[PBEsol ΔSCF on r2SCAN+rVV10 geometries] α-cristobalite SiO2(101) slab with single (Q3) silanols at a coverage of 4.9 nm⁻², Si atom (in C6H18ClSb2Si2; bonded to 3 C and Sb; one of 2 alike) of the adsorbed product of the step O-SbCl2* + Sb(SiMe3)3 → O-SbCl(Sb(SiMe3)2)* + SiMe3Cl (earlier: SbCl3 binds at O-H and loses Cl as HCl), areal coverage of 0.61 per square nanometer (remark: its lab check passed, but had no case like this; the product may have lower forms; less sure, as electrons probably drifted into a level that the hole pulls down): Si 2p3/2 core-level binding energy (CLBE, from the surface's pre-adsorption vacuum level, aligned to one measured peak) = 105.51 eV, Si 2p3/2 chemical shift referenced to the substrate's own Si 2p3/2 line = -2.89 eV
[HSE06 ΔSCF on r2SCAN+rVV10 geometries] Si(100)-(2×1), with one NH2 and one H on each dimer, and every NH2 on the same side of the row, surface Si atom (bonded to H and 2 Si, and to O of the adsorbate; 1.6 Å below the adsorbate-free surface's top heavy atom) beside reacted N2O (split into N2 (with no bond to the surface) and O (on Si)), coverage 0.85 per nm² (remark: other products may be lower): Si 2p3/2 core-level binding energy (CLBE, from the surface's pre-adsorption vacuum level, aligned to one measured peak) = 104.61 eV, Si 2p3/2 chemical shift referenced to the substrate's own Si 2p3/2 line = 1.26 eV